First-principles data

Within DFT-LDA, a neutral Hf-site vacancy (VHf) (site 1 of 3) in ordered Hf1.5Zr0.5CN [P4mm] (32-atom cell) (remark: doubtful) is found to have a density of states within about 0.4 eV of the Fermi level of 0.235 states/eV per atom.

Within HSE, La replacing Sr (LaSr) (10-fold site) in O5SiSr3 [I4/mcm] (1 in 12) (remark: doubtful: it includes the strain energy of another functional's geometry) is found to have a substitution energy of 1.92 eV.

BaInPtZn [R3m] was studied in vdW-DF3-opt2 (remark: doubtful: it includes the strain energy of another functional's geometry), where its energy of formation equals -0.54 eV per atom.

a (0001)-oriented Ca2IrZn6 surface [P-3m1] (6.0 Å film) was studied in r²SCAN, where its mean distance to the nearest neighbour equals 2.690 Å, its distance between the film's outermost nuclei equals 4.015 Å and its shortest distance between two atoms equals 2.581 Å.

Within HSE, a (001)-oriented CmAs surface [Fm-3m] (14.5 Å film) is found to have a density of states within about 0.2 eV of the Fermi level of 0.065 states/eV per atom, a spin polarisation near the Fermi level of 91.37 % and a largest spin moment on one atom of 6.816 μB.

Nb replacing Si (NbSi) in thortveitite (O7Sc2Si2) [C2/m] (1 in 8) was studied in vdW-DF, where its net spin moment of the cell equals 1 μB and its largest spin moment on one atom equals 0.596 μB.

Cu replacing Pd (CuPd) in BaGa6Pd [P4/mmm] (1 in 4) was studied in r²SCAN+SOC, where its substitution energy equals 1.12 eV.

HfZrCSi [P4/mmm] was studied in SevenNet-0 (machine-learned potential), where its lowest optical phonon at the zone centre (negative if imaginary) equals -169.7 cm⁻¹.

Te replacing Sb (TeSb) in half-Heusler RhSbTh (1 in 8) was studied in PET-OMat-S (machine-learned potential), where its substitution energy equals -0.07 eV.

a (101)-oriented Ge2W surface [I4/mmm] (9.2 Å film) was studied in TASK, where its work function equals 4.74 eV.

Within PET-OMat-S (machine-learned potential), GaGeLaPd2 [P4/nmm] is found to have an energy of formation of -0.85 eV per atom.

In replacing Zn (InZn) in CRu2YZn2 [P4/mmm] (25% In) was studied in r²SCAN, where its lattice constant a equals 4.089 Å, its lattice constant c equals 5.605 Å, its mean distance from the doped site to its 5 nearest neighbours equals 2.614 Å and its change in volume per atom equals 4.403 %.

Within vdW-DF2, PbPt12Sn3 [Im-3m] is found to have a density of states within about 0.4 eV of the Fermi level of 0.435 states/eV per atom and an energy of mixing from Pt3Sn and Pt3Pb in the Pm-3m structure of 0.953 meV/atom.

Se5TaTeZr2 [Cm] was studied in rVV10, where its density of states within about 0.4 eV of the Fermi level equals 0.423 states/eV per atom, its shear modulus (Hill average) equals 21.91 GPa, its Young's modulus (Hill average) equals 54.33 GPa and its Poisson's ratio (Hill average) equals 0.240.

Neutral interstitial Hg (Hg_i) in BeHgS2 [R3m] (28-atom cell, from the pure elements) was studied in r²SCAN, where its defect formation energy equals 2.61 eV.

Zr replacing Pd (ZrPd) (site 1 of 2) in D022 NbPd3 (1 in 27) was studied in HSE, where its density of states within about 0.4 eV of the Fermi level equals 0.388 states/eV per atom.

Within MVS, a sheet of MgPSe3 [R-3] (2 layers) is found to have an electron affinity of 3.72 eV.

Within r²SCAN, a (001)-oriented K2Na2O4Th surface [C2/m] (21.3 Å film) is found to have an ionization potential of 2.81 eV.

Within r²SCAN, Hf2Pt3 [Fmmm] is found to have a lattice constant a of 4.881 Å, a lattice constant b of 4.891 Å, a lattice constant c of 14.69 Å, a density of 17.85 g/cm³, a mean distance to the nearest neighbour of 2.755 Å and a mean distance from Hf to its 14 nearest neighbours of 3.044 Å.

Within DFT-LDA, V substituting for Se (site 2 of 2) in beta-SeO2 [Pmc21] (1 in 8) is found to have a net spin moment of the cell of 0.999 μB and a largest spin moment on one atom of 0.949 μB.

AsSbSr2Zn [Cmc21] was studied in PET-OMat-S+D3(BJ) (machine-learned potential), where its elastic Debye temperature equals 245.3 K.

Within HSEsol, a (010)-oriented Pb4Se5Sr surface [Immm] (9.2 Å film) is found to have a theoretical band gap of 1.57 eV.

A neutral In-on-Cu antisite (site 3 of 3) in ZrCu9In2 [R-3m] (36-atom cell) was studied in WC, where its density of states within about 0.4 eV of the Fermi level equals 0.407 states/eV per atom.

Within WC, Ag2AlTe4Zn [I-4] is found to have a density of states within about 0.4 eV of the Fermi level of 0.523 states/eV per atom.

Within r²SCAN, Ta replacing Fe (TaFe) (site 2 of 2) in 6H-BaFeO3 (1 in 6) is found to have a density of states within about 0.4 eV of the Fermi level of 0.217 states/eV per atom, a spin polarisation near the Fermi level of -84.32 %, a net spin moment of the cell of 17 μB and a largest spin moment on one atom of 3.904 μB.

Pb substituting for Ga in LaGa2 [Fd-3m] (3.12% Pb) was studied in r²SCAN, where its lattice constant a equals 8.081 Å, its mean distance from the doped site to its 6 nearest neighbours equals 2.990 Å and its change in volume per atom equals 1.558 %.

Fe5Ni7 [C2/m] was studied in r²SCAN, where its energy of formation equals -0.07 eV per atom.

A neutral Nb-site vacancy (VNb) in Ir7Nb [Fm-3m] (32-atom cell, Nb-rich) was studied in r²SCAN (remark: doubtful), where its defect formation energy equals 2.90 eV.

ZnGa2Po3Te [Cm] was studied in GGA-PBEsol, where its mean distance from Po to its 3 nearest neighbours equals 2.735 Å and its mean distance from Te to its 3 nearest neighbours equals 2.654 Å.

Within PET-OMAD-S (machine-learned potential), As2BeCs4 [R-3m] is found to have a bulk modulus of 14 GPa.

Within r²SCAN, AgCu2Ni2 [Fmm2] is found to have a density of 9.546 g/cm³, a mean distance to the nearest neighbour of 2.486 Å and a mean distance from Ag to its 12 nearest neighbours of 2.701 Å.

Within r²SCAN, Cd replacing Al (CdAl) in AlLaNi [P21/c] (1 in 8) is found to have a substitution energy of 0.82 eV.